First-principles data

At the SevenNet-0 (machine-learned potential) level, Pb2SnTi3O9 (No. 164) shows a bulk modulus of 171 GPa. According to r2SCAN, CSi3 (No. 63) has a bulk modulus of 134 GPa. According to PET-OMAD-S (machine-learned potential), Cs2PtCl4 (cesium tetrachloroplatinate(II)) (No. 123) (remark: without LO-TO splitting) has a maximum zone-center phonon frequency (no LO-TO splitting) of 330 cm-1. At the PBEsol level, VSi2 (vanadium disilicide) (No. 139) (on the lattice of WSi2) shows a density of electronic states g(E) within roughly 0.2 eV on either side of the Fermi level of 0.441 states/eV per atom and a mean Fermi speed of 4.817 10⁵ m/s.